First-principles data

monoclinic Hg2CdZnS4 (Pm), (1,1) superlattice | GLLB-SC | mh* (harmonic average over directions): 0.287 m_e
monoclinic SnGeSeS (Pm), (2,2) superlattice | r2SCAN meta-GGA | mh* (harmonic average over directions): 0.347 m_e
monoclinic SnGe3S2Se2 (Pm) | rev-vdW-DF2 | mh* (harmonic average over directions): 0.404 m_e
BaPbTi2O6 (Pmc21), 2 + 2 superlattice | DFT (PBEsol) | mh* (harmonic average over directions): 0.876 m_e
tetragonal Sn2Cs2IBrCl4 (P4/mmm), (1,1) superlattice | DFT (PBE) | mh* (harmonic average over directions): 0.086 m_e
hexagonal ScLiS2 (P-6m2) | DFT (PBE) | mh* (harmonic average over directions): 0.734 m_e
matlockite-type BaFI (P4/nmm) | DFT (PBE) (remark: doubtful) | mh* (harmonic average over directions): 0.885 m_e
rhombohedral SnCs2Br3Cl3 (R3m), (1,1) superlattice | MS2 (remark: doubtful) | mh* (harmonic average over directions): 1.293 m_e